Relaxed structures from a DFT study of these cases:
- a 2-atom Fe cluster on bare RuO2(110)
- a single Fe adatom on bare RuO2(110)
- a 3-atom Fe cluster on bare RuO2(110)
- a 4-atom Fe cluster on bare RuO2(110)
- a 5-atom Fe cluster on bare RuO2(110)
- a 6-atom Fe cluster on bare RuO2(110)

They can include metastable forms and reference structures, such as a clean host or a free molecule. Learned potentials proposed many of the starting structures, and made any amorphous part.

A slab (Fe4O72Ru36, net moment 3.7 μB), relaxed in r2SCAN+rVV10 with the first 36 atoms held:
112
Lattice="11.253 0 0 -4.1649 10.4539 0 0 0 27.3" pbc="T T F"
O 0 0 2
O 8.684 1.742 2
O 6.114 3.484 2
O 3.544 5.227 2
O 0.975 6.969 2
O -1.595 8.711 2
O 2.367 0.725 3.229
Ru 4.342 0.871 3.229
Ru 9.968 0.871 3.229
O 6.316 1.017 3.229
O -0.202 2.467 3.229
Ru 1.772 2.613 3.229
Ru 7.399 2.613 3.229
O 3.747 2.759 3.229
O 8.481 4.21 3.229
Ru -0.797 4.356 3.229
Ru 4.829 4.356 3.229
O 1.177 4.502 3.229
O 5.912 5.952 3.229
Ru 2.259 6.098 3.229
Ru 7.886 6.098 3.229
O -1.393 6.244 3.229
O 3.342 7.694 3.229
Ru -0.31 7.84 3.229
Ru 5.316 7.84 3.229
O 7.291 7.986 3.229
O 0.772 9.437 3.229
Ru -2.88 9.582 3.229
Ru 2.747 9.582 3.229
O 4.721 9.728 3.229
O 0 0 4.457
O 8.684 1.742 4.457
O 6.114 3.484 4.457
O 3.544 5.227 4.457
O 0.975 6.969 4.457
O -1.595 8.711 4.457
O 4.339 0.867 5.103
O 1.768 2.604 5.102
O -0.794 4.345 5.098
O 7.883 6.093 5.095
O 5.312 7.845 5.101
O 2.744 9.581 5.102
Ru 3.055 1.74 6.333
Ru 0.486 3.477 6.326
Ru 9.161 5.226 6.32
Ru 6.608 6.97 6.324
Ru 4.036 8.711 6.331
Ru 1.457 10.446 6.33
O 1.974 0.143 6.389
O 6.703 1.59 6.383
Ru 8.675 1.74 6.427
O -0.604 1.888 6.396
O 4.135 3.336 6.381
Ru 6.111 3.481 6.42
O 8.082 3.627 6.385
O 1.565 5.073 6.366
Ru 3.541 5.224 6.413
O 5.515 5.373 6.387
O -1 6.818 6.378
Ru 0.974 6.96 6.416
O 2.952 7.113 6.381
O 7.687 8.566 6.374
Ru -1.596 8.706 6.415
O 0.381 8.848 6.387
O 5.112 10.309 6.393
Ru 7.086 10.452 6.418
O 7.893 6.093 7.532
O 4.334 0.865 7.575
O 1.772 2.607 7.58
O -0.793 4.363 7.564
O 5.324 7.84 7.552
O 2.734 9.575 7.577
O 11.246 0.013 8.341
O 6.099 3.462 8.34
O 3.486 5.21 8.339
O 0.983 6.931 8.349
O -1.579 8.696 8.344
O 8.646 1.735 8.381
Ru 4.327 0.865 9.431
Ru 1.754 2.598 9.436
Ru -0.797 4.292 9.418
O 7.256 7.992 9.448
Ru 2.703 9.602 9.435
O 5.85 5.955 9.513
Ru 7.88 6.063 9.472
Ru 5.221 7.849 9.459
Ru 9.925 0.844 9.646
O -0.204 2.429 9.623
O 3.719 2.726 9.62
O 8.509 4.191 9.561
Ru 4.759 4.317 9.569
Ru -0.263 7.825 9.605
O 0.743 9.447 9.605
Ru -2.861 9.609 9.558
O 4.653 9.724 9.589
O 2.367 0.73 9.657
O 6.265 1.025 9.688
Ru 7.38 2.637 9.674
O 1.156 4.449 9.693
Ru 2.24 6.084 9.735
O 3.3 7.725 9.669
O -1.381 6.176 9.756
O 8.657 1.748 10.758
O 3.537 5.256 10.821
O 0.998 6.939 10.848
O 6.205 3.7 10.928
O -1.68 8.568 10.866
O 6.969 10.275 10.899
Fe 6.826 8.448 11.336
Fe 6.449 5.556 11.362
Fe -2.38 6.944 11.507
Fe 7.172 6.91 13.117

A slab (Fe4O72Ru36, net moment 7.3 μB), relaxed in RPBE with the first 36 atoms held:
112
Lattice="11.253 0 0 -4.1649 10.4539 0 0 0 27.3" pbc="T T F"
O 0 0 2
O 8.684 1.742 2
O 6.114 3.484 2
O 3.544 5.227 2
O 0.975 6.969 2
O -1.595 8.711 2
O 2.367 0.725 3.229
Ru 4.342 0.871 3.229
Ru 9.968 0.871 3.229
O 6.316 1.017 3.229
O -0.202 2.467 3.229
Ru 1.772 2.613 3.229
Ru 7.399 2.613 3.229
O 3.747 2.759 3.229
O 8.481 4.21 3.229
Ru -0.797 4.356 3.229
Ru 4.829 4.356 3.229
O 1.177 4.502 3.229
O 5.912 5.952 3.229
Ru 2.259 6.098 3.229
Ru 7.886 6.098 3.229
O -1.393 6.244 3.229
O 3.342 7.694 3.229
Ru -0.31 7.84 3.229
Ru 5.316 7.84 3.229
O 7.291 7.986 3.229
O 0.772 9.437 3.229
Ru -2.88 9.582 3.229
Ru 2.747 9.582 3.229
O 4.721 9.728 3.229
O 0 0 4.457
O 8.684 1.742 4.457
O 6.114 3.484 4.457
O 3.544 5.227 4.457
O 0.975 6.969 4.457
O -1.595 8.711 4.457
O 4.34 0.869 5.146
O 1.774 2.609 5.146
O -0.789 4.351 5.144
O 7.888 6.105 5.143
O 5.316 7.85 5.149
O 2.745 9.583 5.146
O 1.972 0.14 6.448
O 6.71 1.597 6.436
Ru 3.057 1.74 6.398
O 4.145 3.34 6.443
Ru 0.492 3.479 6.387
Ru 6.119 3.484 6.45
O 8.087 3.631 6.425
Ru 9.166 5.234 6.387
O 5.519 5.372 6.43
O -0.993 6.827 6.437
Ru 6.606 6.973 6.396
O 2.951 7.105 6.448
O 7.686 8.572 6.44
Ru 4.035 8.713 6.4
O 0.38 8.849 6.435
Ru 1.461 10.451 6.385
Ru 0.002 0 6.488
Ru 8.676 1.748 6.488
O -0.604 1.881 6.462
O 1.578 5.086 6.453
Ru 3.551 5.222 6.473
Ru 0.978 6.969 6.479
Ru -1.593 8.708 6.458
O 5.119 10.319 6.468
O -0.798 4.35 7.633
O 4.332 0.865 7.664
O 1.78 2.603 7.67
O 7.893 6.097 7.652
O 5.313 7.836 7.651
O 2.733 9.585 7.661
O 6.119 3.484 8.408
O 3.532 5.208 8.446
O -1.57 8.711 8.416
O 0.007 0.023 8.472
O 8.648 1.775 8.477
O 0.994 6.98 8.456
Ru -0.774 4.33 9.521
Ru 4.343 0.868 9.559
Ru 1.781 2.603 9.58
Ru 5.25 7.865 9.619
O 7.265 8.004 9.63
Ru 2.695 9.628 9.565
O -0.182 2.46 9.748
O 3.741 2.716 9.735
O 8.529 4.232 9.726
Ru 4.846 4.291 9.745
O 1.178 4.465 9.725
O 5.904 5.973 9.71
Ru 7.921 6.096 9.655
O -1.365 6.192 9.71
Ru -2.821 9.591 9.723
O 4.646 9.74 9.689
O 2.386 0.737 9.761
Ru 9.918 0.882 9.759
O 6.271 1.055 9.807
Ru 7.351 2.699 9.825
Ru 2.276 6.094 9.765
Ru -0.32 7.835 9.784
O 3.324 7.754 9.766
O 0.744 9.461 9.802
O 8.649 1.783 10.868
O 3.579 5.213 10.881
O 0.962 6.945 10.878
O 7 10.33 11.038
O -1.665 8.518 11.143
O 6.21 3.709 11.225
Fe 6.679 8.544 11.549
Fe 6.424 5.611 11.606
Fe -2.675 7.12 11.905
Fe 6.791 7.042 13.418

A slab (Fe5O72Ru36, net moment 20.1 μB), relaxed in PBEsol with the first 36 atoms held:
113
Lattice="11.253 0 0 -4.1649 10.4539 0 0 0 27.3" pbc="T T F"
O 0 0 2
O 8.684 1.742 2
O 6.114 3.484 2
O 3.544 5.227 2
O 0.975 6.969 2
O -1.595 8.711 2
O 2.367 0.725 3.229
Ru 4.342 0.871 3.229
Ru 9.968 0.871 3.229
O 6.316 1.017 3.229
O -0.202 2.467 3.229
Ru 1.772 2.613 3.229
Ru 7.399 2.613 3.229
O 3.747 2.759 3.229
O 8.481 4.21 3.229
Ru -0.797 4.356 3.229
Ru 4.829 4.356 3.229
O 1.177 4.502 3.229
O 5.912 5.952 3.229
Ru 2.259 6.098 3.229
Ru 7.886 6.098 3.229
O -1.393 6.244 3.229
O 3.342 7.694 3.229
Ru -0.31 7.84 3.229
Ru 5.316 7.84 3.229
O 7.291 7.986 3.229
O 0.772 9.437 3.229
Ru -2.88 9.582 3.229
Ru 2.747 9.582 3.229
O 4.721 9.728 3.229
O 0 0 4.457
O 8.684 1.742 4.457
O 6.114 3.484 4.457
O 3.544 5.227 4.457
O 0.975 6.969 4.457
O -1.595 8.711 4.457
O 4.365 0.867 5.097
O 1.768 2.625 5.092
O -0.813 4.383 5.106
O 7.882 6.109 5.112
O 5.326 7.838 5.113
O 2.764 9.573 5.106
Ru 5.637 0 6.303
Ru 3.069 1.739 6.278
Ru 0.478 3.502 6.288
Ru 9.164 5.237 6.327
Ru 6.604 6.974 6.332
Ru 4.045 8.707 6.322
Ru 0.003 0.011 6.388
O 1.975 0.143 6.356
O 6.718 1.608 6.378
Ru 8.686 1.747 6.405
O -0.601 1.889 6.357
O 4.149 3.349 6.368
Ru 6.119 3.488 6.399
O 8.085 3.627 6.377
O 1.58 5.098 6.383
Ru 3.552 5.229 6.396
O 5.521 5.366 6.367
O -0.995 6.839 6.401
Ru 0.973 6.979 6.408
O 2.947 7.11 6.38
O 7.691 8.581 6.393
Ru -1.595 8.719 6.418
O 0.372 8.858 6.374
O 5.123 10.321 6.383
O 1.761 2.601 7.441
O 4.36 0.865 7.501
O -0.823 4.354 7.536
O 2.761 9.574 7.525
O 7.877 6.105 7.565
O 5.321 7.831 7.569
O 11.236 0.019 8.306
O 8.681 1.761 8.347
O 6.153 3.515 8.331
O 3.623 5.291 8.325
O 0.969 7.036 8.35
O -1.586 8.726 8.378
Ru 1.768 2.647 9.344
O 1.156 4.544 9.269
O 2.394 0.755 9.363
O 3.744 2.774 9.373
Ru 7.875 6.147 9.439
Ru 2.791 9.571 9.392
Ru 4.409 0.853 9.465
O 6.368 0.974 9.541
O -0.219 2.513 9.547
Ru -0.855 4.414 9.47
Ru 2.297 6.152 9.505
Ru 5.351 7.835 9.452
Ru 9.952 0.852 9.584
Ru 7.41 2.623 9.613
Ru 4.867 4.364 9.572
O -1.44 6.297 9.591
O 3.386 7.717 9.618
Ru -0.309 7.885 9.633
O 7.293 8.021 9.623
O 0.854 9.431 9.597
Ru -2.912 9.621 9.58
O 4.74 9.69 9.569
O 8.474 4.276 9.674
O 5.929 5.959 9.668
O 8.707 1.761 10.677
O 3.37 5.003 10.838
O 0.88 6.742 10.828
O -1.472 9.062 10.828
O 0.154 0.287 10.908
O 5.965 3.255 10.908
Fe 0.972 4.862 11.162
Fe 2.785 0.544 11.271
Fe 0.635 2.085 11.34
Fe 3.017 3.207 11.314
Fe 4.895 1.915 11.586

A slab (Fe5O72Ru36, net moment 17.6 μB), relaxed in PBEsol with the first 36 atoms held:
113
Lattice="11.253 0 0 -4.1649 10.4539 0 0 0 27.3" pbc="T T F"
O 0 0 2
O 8.684 1.742 2
O 6.114 3.484 2
O 3.544 5.227 2
O 0.975 6.969 2
O -1.595 8.711 2
O 2.367 0.725 3.229
Ru 4.342 0.871 3.229
Ru 9.968 0.871 3.229
O 6.316 1.017 3.229
O -0.202 2.467 3.229
Ru 1.772 2.613 3.229
Ru 7.399 2.613 3.229
O 3.747 2.759 3.229
O 8.481 4.21 3.229
Ru -0.797 4.356 3.229
Ru 4.829 4.356 3.229
O 1.177 4.502 3.229
O 5.912 5.952 3.229
Ru 2.259 6.098 3.229
Ru 7.886 6.098 3.229
O -1.393 6.244 3.229
O 3.342 7.694 3.229
Ru -0.31 7.84 3.229
Ru 5.316 7.84 3.229
O 7.291 7.986 3.229
O 0.772 9.437 3.229
Ru -2.88 9.582 3.229
Ru 2.747 9.582 3.229
O 4.721 9.728 3.229
O 0 0 4.457
O 8.684 1.742 4.457
O 6.114 3.484 4.457
O 3.544 5.227 4.457
O 0.975 6.969 4.457
O -1.595 8.711 4.457
O 4.328 0.88 5.109
O 1.764 2.619 5.114
O -0.794 4.354 5.113
O 7.895 6.092 5.11
O 5.331 7.83 5.098
O 2.744 9.585 5.1
Ru 5.619 0.005 6.303
Ru 3.046 1.75 6.326
Ru 0.488 3.485 6.33
Ru -2.078 5.224 6.326
Ru 6.611 6.963 6.312
Ru 4.037 8.708 6.29
Ru 11.249 0.001 6.403
O 1.967 0.137 6.382
O 6.712 1.606 6.369
Ru 8.685 1.741 6.391
O -0.6 1.879 6.373
O 4.145 3.349 6.383
Ru 6.114 3.483 6.398
O 8.084 3.622 6.374
O 1.577 5.089 6.373
Ru 3.542 5.231 6.404
O 5.512 5.363 6.377
O -0.993 6.831 6.374
Ru 0.976 6.969 6.391
O 2.944 7.109 6.363
O 7.69 8.576 6.377
Ru -1.593 8.713 6.398
O 0.372 8.852 6.369
O 5.118 10.315 6.363
O 4.316 0.888 7.525
O 7.897 6.091 7.549
O 5.326 7.834 7.507
O 2.759 9.574 7.484
O 1.764 2.619 7.571
O -0.798 4.357 7.555
O 11.242 0.023 8.345
O 8.72 1.752 8.313
O 6.122 3.521 8.327
O 3.519 5.23 8.345
O 0.98 6.933 8.313
O -1.626 8.692 8.327
O 6.379 0.992 9.317
O 0.819 9.389 9.318
Ru -0.789 4.351 9.426
Ru 7.908 6.084 9.431
Ru 5.353 7.816 9.37
Ru 2.835 9.523 9.41
Ru 4.418 0.821 9.458
Ru 1.744 2.633 9.462
Ru 7.453 2.66 9.533
O 5.954 5.972 9.53
Ru -0.333 7.774 9.533
O 7.289 7.94 9.529
Ru 9.95 0.867 9.622
O -0.214 2.496 9.619
O 8.514 4.229 9.596
Ru 4.839 4.414 9.577
O 1.147 4.503 9.618
Ru 2.257 6.118 9.622
O -1.397 6.207 9.596
O 3.411 7.68 9.551
Ru -2.93 9.553 9.577
O 4.76 9.671 9.55
O 2.366 0.754 9.659
O 3.72 2.751 9.658
O 3.545 5.246 10.685
O 7.071 10.447 10.684
O 6.128 3.488 10.84
O -1.592 8.699 10.84
O 8.522 1.539 10.867
O 1.105 7.196 10.867
Fe 6.81 0.783 11.19
Fe 1.173 9.066 11.192
Fe 4.782 2.326 11.303
Fe -1.008 10.378 11.304
Fe 5.018 0.416 12.665

A slab (Fe5O72Ru36, net moment 16.7 μB), relaxed in PBEsol with the first 36 atoms held:
113
Lattice="11.253 0 0 -4.1649 10.4539 0 0 0 27.3" pbc="T T F"
O 0 0 2
O 8.684 1.742 2
O 6.114 3.484 2
O 3.544 5.227 2
O 0.975 6.969 2
O -1.595 8.711 2
O 2.367 0.725 3.229
Ru 4.342 0.871 3.229
Ru 9.968 0.871 3.229
O 6.316 1.017 3.229
O -0.202 2.467 3.229
Ru 1.772 2.613 3.229
Ru 7.399 2.613 3.229
O 3.747 2.759 3.229
O 8.481 4.21 3.229
Ru -0.797 4.356 3.229
Ru 4.829 4.356 3.229
O 1.177 4.502 3.229
O 5.912 5.952 3.229
Ru 2.259 6.098 3.229
Ru 7.886 6.098 3.229
O -1.393 6.244 3.229
O 3.342 7.694 3.229
Ru -0.31 7.84 3.229
Ru 5.316 7.84 3.229
O 7.291 7.986 3.229
O 0.772 9.437 3.229
Ru -2.88 9.582 3.229
Ru 2.747 9.582 3.229
O 4.721 9.728 3.229
O 0 0 4.457
O 8.684 1.742 4.457
O 6.114 3.484 4.457
O 3.544 5.227 4.457
O 0.975 6.969 4.457
O -1.595 8.711 4.457
O 4.335 0.875 5.106
O 1.762 2.619 5.109
O -0.8 4.357 5.11
O 7.892 6.093 5.108
O 5.329 7.831 5.102
O 2.748 9.581 5.103
Ru 5.621 0.004 6.304
Ru 3.058 1.741 6.314
Ru 0.481 3.488 6.316
Ru -2.081 5.225 6.325
Ru 6.609 6.963 6.309
Ru 4.034 8.709 6.298
Ru 11.252 0 6.403
O 1.97 0.137 6.374
O 6.711 1.602 6.365
Ru 8.679 1.742 6.403
O -0.604 1.879 6.378
O 4.146 3.345 6.374
Ru 6.113 3.482 6.398
O 8.082 3.622 6.378
O 1.574 5.092 6.377
Ru 3.543 5.227 6.403
O 5.512 5.362 6.376
O -0.995 6.831 6.377
Ru 0.973 6.972 6.403
O 2.941 7.108 6.374
O 7.69 8.575 6.375
Ru -1.594 8.712 6.398
O 0.374 8.853 6.366
O 5.117 10.317 6.373
O 4.335 0.876 7.529
O 1.765 2.617 7.525
O 7.894 6.091 7.545
O 5.328 7.832 7.512
O 2.752 9.579 7.494
O -0.805 4.36 7.553
O 11.249 0.005 8.338
O 8.694 1.747 8.333
O 6.11 3.498 8.323
O 3.536 5.226 8.338
O 0.972 6.955 8.334
O -1.611 8.707 8.323
O 6.331 0.987 9.439
Ru 1.729 2.64 9.391
Ru -0.81 4.361 9.429
Ru 7.899 6.086 9.42
Ru 5.369 7.802 9.376
O 0.803 9.433 9.437
Ru 2.822 9.529 9.427
Ru 4.315 0.888 9.505
O 3.421 7.68 9.536
O 4.762 9.657 9.536
O 2.334 0.781 9.558
Ru 9.965 0.858 9.602
O -0.222 2.499 9.58
Ru 7.415 2.652 9.561
O 3.68 2.767 9.556
O 8.489 4.226 9.586
Ru 4.817 4.359 9.591
O 1.138 4.505 9.581
O 5.951 5.938 9.568
Ru 2.268 6.103 9.603
O -1.407 6.226 9.588
Ru -0.343 7.807 9.561
O 7.315 7.951 9.569
Ru -2.889 9.588 9.591
O 3.544 5.23 10.665
O 7.084 10.45 10.665
O 8.6 1.585 10.862
O 5.998 3.36 10.866
O 1.088 7.104 10.863
O -1.527 8.857 10.868
Fe 7.052 0.66 11.271
Fe 1.365 8.886 11.267
Fe 5.102 1.89 11.559
Fe -0.5 10.24 11.551
Fe 5.486 0.087 12.935

A slab (Fe5O72Ru36, net moment 17.3 μB), relaxed in PBEsol with the first 36 atoms held:
113
Lattice="11.253 0 0 -4.1649 10.4539 0 0 0 27.3" pbc="T T F"
O 0 0 2
O 8.684 1.742 2
O 6.114 3.484 2
O 3.544 5.227 2
O 0.975 6.969 2
O -1.595 8.711 2
O 2.367 0.725 3.229
Ru 4.342 0.871 3.229
Ru 9.968 0.871 3.229
O 6.316 1.017 3.229
O -0.202 2.467 3.229
Ru 1.772 2.613 3.229
Ru 7.399 2.613 3.229
O 3.747 2.759 3.229
O 8.481 4.21 3.229
Ru -0.797 4.356 3.229
Ru 4.829 4.356 3.229
O 1.177 4.502 3.229
O 5.912 5.952 3.229
Ru 2.259 6.098 3.229
Ru 7.886 6.098 3.229
O -1.393 6.244 3.229
O 3.342 7.694 3.229
Ru -0.31 7.84 3.229
Ru 5.316 7.84 3.229
O 7.291 7.986 3.229
O 0.772 9.437 3.229
Ru -2.88 9.582 3.229
Ru 2.747 9.582 3.229
O 4.721 9.728 3.229
O 0 0 4.457
O 8.684 1.742 4.457
O 6.114 3.484 4.457
O 3.544 5.227 4.457
O 0.975 6.969 4.457
O -1.595 8.711 4.457
O 4.335 0.866 5.096
O 1.743 2.62 5.102
O -0.811 4.354 5.111
O 7.882 6.088 5.113
O 5.323 7.827 5.113
O 2.758 9.562 5.105
Ru 3.038 1.738 6.287
Ru 0.472 3.488 6.321
Ru 9.163 5.22 6.33
Ru 6.603 6.961 6.328
Ru 4.031 8.7 6.322
Ru 1.472 10.442 6.292
O 1.966 0.124 6.371
O 6.715 1.595 6.362
Ru 8.679 1.734 6.407
O -0.606 1.875 6.383
O 4.134 3.341 6.363
Ru 6.103 3.478 6.395
O 8.076 3.614 6.394
O 1.572 5.083 6.386
Ru 3.54 5.218 6.416
O 5.507 5.358 6.386
O -0.993 6.819 6.36
Ru 0.97 6.961 6.413
O 2.941 7.097 6.394
O 7.691 8.565 6.363
Ru -1.591 8.697 6.368
O 0.376 8.843 6.366
O 5.11 10.309 6.366
Ru 7.084 10.44 6.391
O 4.35 0.897 7.453
O 1.762 2.626 7.52
O 2.757 9.563 7.528
O -0.808 4.372 7.56
O 7.894 6.1 7.564
O 5.332 7.845 7.552
O 6.076 3.485 8.318
O 0.987 6.934 8.347
O -1.623 8.617 8.294
O 7.033 10.428 8.312
O 8.697 1.734 8.351
O 3.55 5.215 8.365
O 2.276 0.77 9.346
Ru 4.245 0.94 9.347
O 6.259 1.028 9.345
Ru 1.698 2.688 9.423
Ru -0.838 4.395 9.442
Ru 7.879 6.054 9.441
Ru 5.328 7.783 9.431
O 0.704 9.473 9.405
O -0.234 2.541 9.525
O 3.655 2.757 9.542
O 3.39 7.702 9.546
Ru -2.882 9.474 9.459
Ru 2.714 9.577 9.5
Ru 10.03 0.906 9.576
Ru 7.382 2.64 9.552
O 8.464 4.2 9.597
Ru 4.821 4.292 9.646
O 1.123 4.531 9.642
O 5.935 5.919 9.594
Ru 2.279 6.125 9.622
Ru -0.37 7.849 9.589
O 7.284 7.914 9.63
O -1.422 6.263 9.687
O 4.77 9.674 9.725
O 3.54 5.211 10.677
O 0.178 0.128 10.807
O 8.643 1.692 10.81
O 5.945 3.119 10.889
O 1.14 7.248 10.89
Fe -0.102 9.836 11.141
Fe 1.985 0.459 11.183
Fe 5.938 1.156 11.262
Fe 8.063 0.031 11.385
Fe 1.812 8.828 11.612
O -1.043 10.428 12.466

A slab (Fe5O72Ru36, net moment 10.8 μB), relaxed in r2SCAN+rVV10 with the first 36 atoms held:
113
Lattice="11.253 0 0 -4.1649 10.4539 0 0 0 27.3" pbc="T T F"
O 0 0 2
O 8.684 1.742 2
O 6.114 3.484 2
O 3.544 5.227 2
O 0.975 6.969 2
O -1.595 8.711 2
O 2.367 0.725 3.229
Ru 4.342 0.871 3.229
Ru 9.968 0.871 3.229
O 6.316 1.017 3.229
O -0.202 2.467 3.229
Ru 1.772 2.613 3.229
Ru 7.399 2.613 3.229
O 3.747 2.759 3.229
O 8.481 4.21 3.229
Ru -0.797 4.356 3.229
Ru 4.829 4.356 3.229
O 1.177 4.502 3.229
O 5.912 5.952 3.229
Ru 2.259 6.098 3.229
Ru 7.886 6.098 3.229
O -1.393 6.244 3.229
O 3.342 7.694 3.229
Ru -0.31 7.84 3.229
Ru 5.316 7.84 3.229
O 7.291 7.986 3.229
O 0.772 9.437 3.229
Ru -2.88 9.582 3.229
Ru 2.747 9.582 3.229
O 4.721 9.728 3.229
O 0 0 4.457
O 8.684 1.742 4.457
O 6.114 3.484 4.457
O 3.544 5.227 4.457
O 0.975 6.969 4.457
O -1.595 8.711 4.457
O 4.357 0.863 5.096
O 1.77 2.613 5.092
O -0.808 4.37 5.1
O 7.885 6.106 5.104
O 5.321 7.844 5.106
O 2.756 9.577 5.102
Ru 5.624 0.001 6.33
Ru 3.068 1.735 6.311
Ru 0.491 3.487 6.31
Ru 9.165 5.231 6.335
Ru 6.602 6.972 6.339
Ru 4.038 8.714 6.336
Ru 0.003 0.004 6.413
O 1.978 0.143 6.374
O 6.707 1.599 6.384
Ru 8.681 1.745 6.415
O -0.599 1.891 6.374
O 4.141 3.339 6.369
Ru 6.112 3.486 6.412
O 8.087 3.632 6.383
O 1.575 5.085 6.382
Ru 3.552 5.229 6.399
O 5.526 5.375 6.368
O -1 6.823 6.401
Ru 0.974 6.975 6.415
O 2.95 7.12 6.386
O 7.684 8.567 6.399
Ru -1.595 8.713 6.435
O 0.377 8.861 6.387
O 5.114 10.313 6.388
O 4.361 0.865 7.545
O 1.765 2.59 7.494
O -0.815 4.343 7.558
O 7.872 6.099 7.597
O 5.317 7.836 7.595
O 2.76 9.594 7.582
O 3.615 5.28 8.323
O 7.058 10.443 8.337
O 8.648 1.747 8.373
O 6.136 3.508 8.351
O 0.975 7.029 8.36
O -1.607 8.705 8.395
O 1.145 4.558 9.305
Ru 1.731 2.657 9.41
O 3.725 2.788 9.432
Ru -0.867 4.421 9.444
Ru 2.764 9.563 9.439
O 2.353 0.735 9.458
Ru 4.346 0.858 9.518
O -0.265 2.509 9.548
Ru 2.29 6.143 9.522
Ru 7.858 6.139 9.454
Ru 5.326 7.839 9.454
Ru 9.936 0.863 9.617
Ru 4.85 4.367 9.582
O -1.438 6.291 9.636
O 0.828 9.411 9.627
Ru -2.919 9.596 9.603
Ru 7.422 2.656 9.664
O 8.454 4.275 9.684
O 5.902 5.967 9.718
O 3.368 7.706 9.662
Ru -0.302 7.852 9.665
O 7.271 8.008 9.72
O 4.733 9.701 9.666
O 6.337 0.986 9.788
O 8.7 1.783 10.779
O 0.16 0.301 10.949
O 3.322 4.934 10.944
O 0.904 6.678 10.877
O -1.495 8.971 10.926
O 6.009 3.344 10.953
Fe 1.233 4.759 11.263
Fe 2.947 0.348 11.391
Fe 0.576 2.09 11.444
Fe 3.159 3.017 11.398
Fe 5.342 1.693 11.555

A slab (Fe5O72Ru36, net moment 13 μB), relaxed in RPBE with the first 36 atoms held:
113
Lattice="11.253 0 0 -4.1649 10.4539 0 0 0 27.3" pbc="T T F"
O 0 0 2
O 8.684 1.742 2
O 6.114 3.484 2
O 3.544 5.227 2
O 0.975 6.969 2
O -1.595 8.711 2
O 2.367 0.725 3.229
Ru 4.342 0.871 3.229
Ru 9.968 0.871 3.229
O 6.316 1.017 3.229
O -0.202 2.467 3.229
Ru 1.772 2.613 3.229
Ru 7.399 2.613 3.229
O 3.747 2.759 3.229
O 8.481 4.21 3.229
Ru -0.797 4.356 3.229
Ru 4.829 4.356 3.229
O 1.177 4.502 3.229
O 5.912 5.952 3.229
Ru 2.259 6.098 3.229
Ru 7.886 6.098 3.229
O -1.393 6.244 3.229
O 3.342 7.694 3.229
Ru -0.31 7.84 3.229
Ru 5.316 7.84 3.229
O 7.291 7.986 3.229
O 0.772 9.437 3.229
Ru -2.88 9.582 3.229
Ru 2.747 9.582 3.229
O 4.721 9.728 3.229
O 0 0 4.457
O 8.684 1.742 4.457
O 6.114 3.484 4.457
O 3.544 5.227 4.457
O 0.975 6.969 4.457
O -1.595 8.711 4.457
O 4.359 0.868 5.141
O 1.77 2.624 5.138
O -0.805 4.382 5.147
O 2.759 9.574 5.146
O 7.882 6.108 5.151
O 5.325 7.839 5.15
Ru 5.63 0.002 6.39
O 1.977 0.146 6.42
O 6.717 1.604 6.446
Ru 3.069 1.74 6.374
O -0.6 1.893 6.42
O 4.147 3.344 6.434
Ru 0.482 3.498 6.379
O 8.088 3.629 6.443
Ru -2.086 5.236 6.407
O 5.523 5.369 6.43
Ru 6.603 6.973 6.408
O 2.948 7.112 6.443
Ru 4.043 8.706 6.4
O 0.372 8.86 6.444
O 5.12 10.316 6.443
Ru 0.002 0.011 6.45
Ru 8.686 1.746 6.478
Ru 6.119 3.487 6.466
O 1.578 5.094 6.451
Ru 3.553 5.228 6.463
O -0.999 6.837 6.471
Ru 0.973 6.978 6.477
O 7.687 8.577 6.458
Ru -1.598 8.72 6.492
O 4.361 0.862 7.64
O 1.768 2.602 7.591
O -0.825 4.358 7.662
O 7.874 6.104 7.689
O 5.317 7.824 7.695
O 2.759 9.573 7.65
O 11.243 0.018 8.405
O 6.151 3.52 8.444
O 3.619 5.284 8.438
O 8.684 1.756 8.467
O 0.982 7.034 8.463
O -1.603 8.732 8.499
Ru 1.763 2.653 9.542
O 1.155 4.554 9.468
Ru 2.788 9.575 9.545
O 2.382 0.757 9.608
O 3.744 2.776 9.578
Ru -0.853 4.412 9.635
Ru 7.867 6.15 9.594
Ru 5.348 7.832 9.608
Ru 9.975 0.845 9.749
Ru 4.393 0.859 9.673
O 6.366 0.98 9.726
O -0.223 2.512 9.719
Ru 4.869 4.352 9.733
Ru 2.301 6.148 9.668
O 4.743 9.691 9.741
Ru 7.414 2.628 9.782
O -1.441 6.296 9.756
O 3.377 7.716 9.816
Ru -0.317 7.881 9.786
O 7.285 8.024 9.801
O 0.848 9.421 9.784
Ru -2.933 9.631 9.752
O 8.47 4.277 9.851
O 5.919 5.953 9.884
O 8.72 1.757 10.872
O 0.887 6.768 11.044
O -1.513 9.004 11.048
O 5.99 3.284 11.14
O 3.368 4.997 11.096
O 0.141 0.279 11.181
Fe 1.008 4.879 11.43
Fe 2.835 0.464 11.577
Fe 0.577 2.123 11.628
Fe 3.027 3.17 11.625
Fe 5.033 1.833 11.873
